First-principles data

crystal, case, theory, r2SCAN work of adhesion to Ag(111) [J/m^2], adhesion-to-cohesion ratio for contact with silver (111) at the r²SCAN level, γ_int with Ag(111) (r2SCAN) [J/m^2]
orthorhombic calcium metastannate, partner: Ag(111), r²SCAN, 0.63, 0.35, 1.72